DFT results

ErGdRb2S4 [P-3m1] was studied in r2SCAN+rVV10, where its electron density of states mass equals 1.2 m_e, its effective density of conduction states at 300 K equals 3.2e+19 per cm³, its distance to the next conduction band of its spin equals 0.04 eV, its hole mass equals 1.1 m_e, its hole density of states mass equals 3.6 m_e and its effective density of valence states at 300 K equals 1.7e+20 per cm³.
disodium trisilicate (Na2Si3O7) [P21/c] was studied in r2SCAN meta-GGA, where its energy of formation equals -2.78 eV per atom.
Y2Pd2Cu [Immm] was studied in r2SCAN meta-GGA, where its mean Bader charge (Y) equals 1.64 e, its mean Bader charge (Pd) equals -1.40 e and its mean Bader charge (Cu) equals -0.49 e.
Ag3CoZn4 [P4/mmm] was studied in r2SCAN meta-GGA, where its plasma frequency equals 6.32 eV, its rms Fermi velocity equals 9.76 ×10⁵ m/s, its resistivity times mean free path equals 12.8 ×10⁻¹⁶ Ω m², its lowest plasma frequency equals 4.33 eV, its highest plasma frequency equals 7.11 eV and its resistivity times mean free path along best axis equals 10.4 ×10⁻¹⁶ Ω m².
Ba3Pd7Pt2 [R-3m] was studied in r2SCAN meta-GGA, where its interband ε2 (0.5 eV) equals 34, its interband ε2 (0.75 eV) equals 27, its interband ε2 (1 eV) equals 37, its interband ε2 (1.25 eV) equals 27, its interband ε2 (1.5 eV) equals 28 and its interband ε2 (2 eV) equals 21.
Within r2SCAN meta-GGA, LaScSi3 [Cmcm] is found to have a permittivity at 633 nm (ε1) of -3.2 and a permittivity at 633 nm (ε2) of 19.
NiPt3 [Imm2] was studied in HSE06 hybrid DFT, where its calculated band gap equals 0.00 eV.
IrPd2Se6 [C2/m] was studied in r2SCAN+rVV10, where its elastic constant (C11) equals 86.3 GPa, its elastic constant (C12) equals 35.2 GPa, its elastic constant (C13) equals 52.1 GPa, its elastic constant (C22) equals 163 GPa, its elastic constant (C23) equals 63.8 GPa and its elastic constant (C33) equals 105 GPa.
Within r2SCAN meta-GGA, the 121Sb Mössbauer spectrum of Ba2RhPt4Sb3 [P-4m2] is found to have a mean isomer shift against InSb of 1.14 mm/s.
RhSi3Y [I4mm] was studied in r2SCAN meta-GGA, where its shear modulus equals 60.1 GPa, its Young's modulus equals 156 GPa, its Poisson ratio equals 0.30, its density equals 5.44 g/cm³, its hydrostatic bulk modulus equals 130 GPa and its universal anisotropy index equals 0.06.
BrLaO4S [C2/m] was studied in r2SCAN meta-GGA, where its mean Bader charge (La) equals 2.28 e, its mean Bader charge (S) equals 4.11 e, its mean Bader charge (Br) equals -0.67 e and its mean Bader charge (O) equals -1.43 e.
Within r2SCAN meta-GGA, F8LaPd2 [C2/m] is found to have an electrons per atom (filled shells, La 5d) of 0.8, a band centre from the valence band top (filled shells, La 5d) of -4.47 eV, an electrons per atom (filled shells, La 4f) of 0.2, a band centre from the valence band top (filled shells, La 4f) of -3.51 eV, an electrons per atom (filled shells, Pd 4d) of 8.1 and a band centre from the valence band top (filled shells, Pd 4d) of -2.52 eV.
Y3Au7Sn3 [P63/m] was studied in r2SCAN meta-GGA, where its permittivity at 633 nm (ε1) equals -4.3 and its permittivity at 633 nm (ε2) equals 19.
Si3Y3Zn [Imm2] was studied in r2SCAN meta-GGA, where its mean Bader charge (Y) equals 1.56 e, its mean Bader charge (Zn) equals -0.70 e and its mean Bader charge (Si) equals -1.33 e.
Gd(SeO3)Cl [Pnma] was studied in r2SCAN meta-GGA, where its largest spin moment within a sphere equals 6.85 μB, its mean spin splitting in the top 1 eV of filled states equals 0.007 eV, its mean spin splitting in the bottom 1 eV of empty states equals 0.004 eV and its best other order less best altermagnet equals 0.0 meV per magnetic atom.
Br6Eu4O [P63mc] was studied in r2SCAN+rVV10 shifted to the HSE06 gap, where its refractive index at 589 nm (across c) equals 2.00 and its refractive index at 589 nm (along c) equals 2.03.
PaOBr2 [R3m] was studied in r2SCAN+rVV10, where its permittivity at 633 nm (ε1) equals 3.8 and its permittivity at 633 nm (ε2) equals 0.04.
Ga4Ti2Y [I4/mmm] was studied in r2SCAN meta-GGA, where its log moment slope with log volume equals 1.22 and its hydrostatic bulk modulus equals 101 GPa.
Within r2SCAN+rVV10, C5H9NO3 [P21/c] is found to have an energy above hull of 149 meV/atom, a cohesive energy of 4.52 eV/atom and a density of 1.52 g/cm³.
Ge2IrLa2Rh [Pmc21] was studied in r2SCAN meta-GGA, where its volume equals 20.8 Å³ per atom.
Within r2SCAN meta-GGA, Ca3Pt2 [P-3m1] is found to have a plasma frequency of 3.16 eV, a rms Fermi velocity of 5.19 ×10⁵ m/s, a resistivity times mean free path of 26.0 ×10⁻¹⁶ Ω m², a lowest plasma frequency of 3.02 eV, a highest plasma frequency of 3.43 eV and a resistivity times mean free path along best axis of 21.9 ×10⁻¹⁶ Ω m².
Within r2SCAN meta-GGA, SrNiPdGe2 [I-4m2] is found to have a shear modulus of 37.3 GPa, a Young's modulus of 96.9 GPa, a Poisson ratio of 0.30, a density of 7.00 g/cm³, a hydrostatic bulk modulus of 79.6 GPa and a universal anisotropy index of 0.43.
MoV5W6 [Immm] was studied in r2SCAN meta-GGA, where its energy of formation equals -0.09 eV per atom.
B3F12Mg [P63/m] was studied in r2SCAN+rVV10, where its mean Bader charge (Mg) equals 1.83 e, its mean Bader charge (B) equals 2.52 e and its mean Bader charge (F) equals -0.78 e.